amorphous InGaZnO4 (a-InGaZnO4), O atom (bonded to 1 In and 2 Ga; to 2 Ga and 1 Zn without the defect; 3.87 Å from the defect) at interstitial H (charge -1; as a hydroxyl; nearest metals Zn at 2.2 Å, Ga at 2.4 Å, Ga at 2.6 Å, In at 2.7 Å and Ga at 3.1 Å)
functional: r2SCAN
remark: not checked against measurements; a learned potential made the glass; the structure isn't a minimum in HSE06; metals trap two of the electrons, and in HSE06 such forms are almost never as stable as charge +1; includes a lasting rearrangement of the glass; without the cell's charged background, about 0.2 eV higher per unit of positive charge; with the core hole its sign may differ
initial-state O 1s core-level binding energy shift relative to the O average in the defect-free film: 0.13 eV
initial-state oxygen 1s core-electron binding energy minus that of the same atom without the defect: -0.47 eV